Simulation summary

| Formula | Symmetry | Case | Theory | Result |
|---|---|---|---|---|
| NbMoN | P3m1 | (11-20) surface, 4.6 Å slab | WC | work function Φ 3.41 eV |
| La2W2O9 | P-1 | Na_La (site 1 of 2), 1 out of 4 | DFT-PBEsol | net μ_spin per cell 0.000 μ_B; maximum site-projected spin moment 0.400 μ_B |
| H-phase Ti2AlC | - | Ge_C, 1 out of 8 | hybrid DFT (HSE06) | average DOS within approximately ±0.4 eV of the Fermi level 0.301 states/eV per atom |
| stishovite (SiO2) | P42/mnm | (110) surface, 8.9 Å film | hybrid DFT (HSE06) | mean nearest-neighbour distance 1.725 Å; vertical distance between the film's topmost and bottommost nuclei 8.214 Å; minimum atomic pair distance r_min 1.663 Å |
| SrLaAgZn | Pm | - | DFT (r2SCAN) | average volume per atom 29.6 Å^3/atom |
| Ga2NAs | R3m | neutral V_As, 28 atoms per supercell, pure elements as reference | DFT-PBEsol | formation energy 0.08 eV |
| Sc4O5 | I4/m | neutral H interstitial, 36-atom cell, Sc-rich | MACE-MPA-0 (machine-learned potential) | formation energy 0.49 eV |
| ordered WAl0.25In0.75O4 | P-1 | - | CHGNet 0.3.0 (machine-learned potential) | GH 50.99 GPa; polycrystalline Young's modulus (Hill) 138.3 GPa; maximum zone-centre vibrational frequency of the computational cell 677.7 cm^-1; energy of mixing ΔE_mix (reference states: WAlO4 and WInO4, both in space group I41/a) 17.63 meV/atom; Poisson's ratio (Hill) 0.356; polycrystalline longitudinal elastic wave velocity vl 5.441 km s⁻¹ |
| ordered Hf0.5Ti0.5S0.5Se1.5 | Pm | - | rVV10 | average volume per atom 23.5 Å^3/atom |
| ZrTaAlC | P63mc | - | DFT-PBEsol | bulk modulus B0 168 GPa |
| Cs2NaTiBr6 | Fm-3m | - | DFT (r2SCAN) | net magnetization 0.10 μB per atom |
| CdMg3S3Se | Amm2 | - | DFT-PBEsol | CBM effective mass 0.20 m0 |